Calculated properties

Formula	Case	Method	Remark	Result
amorphous ternary oxide containing indium and zinc in a mole ratio of 2 to 1	O atom (bonded to 2 In and 2 Zn; to 2 In and 1 Zn without the defect; 3.48 Å from the defect) at interstitial H (charge -1; as a hydroxyl; nearest metals Zn at 2.5 Å, In at 2.5 Å, Zn at 2.5 Å, In at 2.9 Å and Zn at 3.1 Å)	r2SCAN	such values missed their lab check; a learned potential made the glass; it may ionize in a larger cell; metals trap two of the electrons, and in HSE06 such forms are almost never as stable as charge +1	quadrupole coupling C_Q of ¹⁷O -4.25 MHz; field-gradient asymmetry η 0.67
amorphous ternary oxide containing gallium and zinc in a mole ratio of 1 to 5	O atom (bonded to 2 Ga and 1 Zn; 3.05 Å from the defect) at interstitial H (charge +1; as a hydroxyl; nearest metals Zn at 2.4 Å, Ga at 2.5 Å, Zn at 2.6 Å, Ga at 2.6 Å and Zn at 2.8 Å)	r2SCAN	such values missed their lab check; a learned potential made the glass	quadrupole coupling C_Q of ¹⁷O 5.00 MHz; field-gradient asymmetry η 0.58
amorphous ternary oxide containing indium and gallium in a mole ratio of 1 to 1	O atom (bonded to 3 In and 1 Ga; to 2 In and 1 Ga without the defect; 3.05 Å from the defect) at an O vacancy with one H 3.4 Å away (charge -1; as H on metal; the missing O was bonded to 3 In and 1 Ga; the metals nearest to the vacant site are In at 1.5 Å, In at 2.0 Å, Ga at 2.2 Å, In at 3.3 Å and Ga at 3.6 Å)	HSE06 on r²SCAN geometries	such values missed their lab check; a learned potential made the glass; metals trap two of the electrons, and in HSE06 such forms are almost never as stable as charge +1	quadrupole coupling C_Q of ¹⁷O -2.18 MHz
amorphous 1:4:1 indium-gallium-zinc oxide	O atom (bonded to 3 Ga and 1 Zn; 2.89 Å from the defect) at an O vacancy (charge +2; the missing O was bonded to 1 In, 2 Ga and 1 Zn; nearest metals In at 2.4 Å, Ga at 2.5 Å, Zn at 2.7 Å, Ga at 2.8 Å and Zn at 3.2 Å)	r2SCAN	such values missed their lab check; a learned potential made the glass; includes a lasting rearrangement of the glass	quadrupole coupling C_Q of ¹⁷O -3.20 MHz; field-gradient asymmetry η 0.15
amorphous ternary oxide containing indium and gallium in a mole ratio of 1 to 5	O atom (bonded to 3 Ga at 1.86 to 2.01 Å), non-defective cell, melt-quench realization 7	HSE06 on r²SCAN geometries	such values missed their lab check; a learned potential made the glass	quadrupole coupling C_Q of ¹⁷O 6.75 MHz
amorphous ternary oxide containing gallium and zinc in a mole ratio of 2 to 1	O atom (bonded to 1 Ga and 2 Zn; 3.83 Å from the defect) at an O vacancy with one H 3.4 Å away (charge +1; as H on metal; the missing O was bonded to 2 Ga and 1 Zn; the metals nearest to the vacant site are Ga at 1.7 Å, Ga at 2.0 Å, Zn at 2.1 Å, Ga at 3.3 Å and Zn at 3.4 Å)	LAK on r²SCAN geometries	such values missed their lab check; a learned potential made the glass	quadrupole coupling C_Q of ¹⁷O 5.20 MHz
In2O3 in the amorphous phase	O atom (bonded to 4 In at 2.17 to 2.37 Å), non-defective cell, melt-quench realization 5	r2SCAN	such values missed their lab check; a learned potential made the glass	quadrupole coupling C_Q of ¹⁷O -2.82 MHz; field-gradient asymmetry η 0.47
amorphous 5:1:6 indium-gallium-zinc oxide	O atom (bonded to 4 In; to 3 In and 1 Zn without the defect; 3.39 Å from the defect) at an O vacancy with one H 2.5 Å away (charge -1; as H on metal; the missing O was bonded to 2 In and 2 Zn; the metals nearest to the vacant site are In at 1.6 Å, In at 1.9 Å, In at 2.5 Å, Zn at 2.5 Å and Zn at 2.8 Å)	LAK on r²SCAN geometries	such values missed their lab check; a learned potential made the glass; it may ionize in a larger cell; metals trap two of the electrons, and in HSE06 such forms are almost never as stable as charge +1; includes a lasting rearrangement of the glass	quadrupole coupling C_Q of ¹⁷O -2.38 MHz
amorphous In-Ga-Zn oxide (In:Ga:Zn = 2:3:1)	O atom (bonded to 2 Ga and 1 Zn at 1.81 to 2.04 Å), defect-free, quenched sample 4	HSE06 on r²SCAN geometries	such values missed their lab check; a learned potential made the glass	quadrupole coupling C_Q of ¹⁷O 4.64 MHz
amorphous In-Zn oxide (In:Zn = 5:1)	O atom (neighbours Zn at 1.88 Å (which has 4 O), In at 2.03 Å (5 O), In at 2.08 Å (5 O); 2.62 Å from the defect) at an O vacancy holding one H (charge +1; as H on metal; the missing O was bonded to 3 In; nearest metals In at 2.0 Å, In at 2.3 Å, In at 2.3 Å, Zn at 3.0 Å and In at 3.4 Å)	HSE06 on r²SCAN geometries	such values missed their lab check; a learned potential made the glass	quadrupole coupling C_Q of ¹⁷O 4.42 MHz; field-gradient asymmetry η 0.54
amorphous ternary oxide containing indium and gallium in a mole ratio of 2 to 1	O atom (bonded to 4 In; 2.62 Å from the defect) at interstitial H (charge -1; as a hydroxyl; nearest metals In at 2.5 Å, In at 2.7 Å, In at 2.7 Å, In at 2.7 Å and In at 2.8 Å)	LAK on r²SCAN geometries	such values missed their lab check; a learned potential made the glass; metals trap two of the electrons, and in HSE06 such forms are almost never as stable as charge +1; includes a lasting rearrangement of the glass	quadrupole coupling C_Q of ¹⁷O 1.61 MHz
amorphous Ga2O3	O atom (bonded to 3 Ga; 2.72 Å from the defect) at interstitial H (charge -1; as a hydroxyl; nearest metals Ga at 2.4 Å, Ga at 2.4 Å, Ga at 2.6 Å, Ga at 2.6 Å and Ga at 2.6 Å)	LAK on r²SCAN geometries	such values missed their lab check; a learned potential made the glass; metals trap two of the electrons; includes a lasting rearrangement of the glass	quadrupole coupling C_Q of ¹⁷O 5.03 MHz